* Zn2HfSiO6 [R3, no. 146]: MACE-MPA-0 (machine-learned potential) (remark: doubtful) excess enthalpy over a mechanical mixture of R3c ZnHfO3 and R3c ZnSiO3 -13.40 meV atom⁻¹